{"formula": "Si_3≡C• defect near the interface of SiO2 on the polar faces of 4H-SiC", "case": "0.8 Å into the 4H-SiC from interface 2, the C face, (000-1), of 4H-SiC against SiO2, total charge 0, reaction: C-H + HCl → C-Cl + H2", "xc": "r²SCAN + transition-state theory with a kT/h prefactor", "remark": "one path at one site in one model; an end point may not be fully relaxed; the reactants have a lower arrangement; not checked against measurements", "log10 of the zero-point-corrected forward rate per second (at 125 °C)": -59.2, "log10 of the zero-point-corrected forward rate per second (at 400 °C)": -29.5}
{"formula": "Si dangling bond with two Si and one O back-bonds near the SiO2/Si(001) interface (model 3)", "case": "0.7 Å into the Si from interface 2, total charge -1, reaction: Si-H → H in one of that atom's back bonds", "xc": "HISS + transition-state theory with a kT/h prefactor", "remark": "one path at one site in one model; a carrier stays in the bands, so the reacting atoms have another charge; the same calculation in HSE06 missed its lab check", "log10 of the zero-point-corrected forward rate per second (at 125 °C)": -13.9, "log10 of the zero-point-corrected forward rate per second (at 400 °C)": -2.7}